Calculated properties

Q: What does DFT (LDA) give for KAgRuF6 (P312)?
A: The largest single-site spin moment (m_max) is 1.474 μ_B.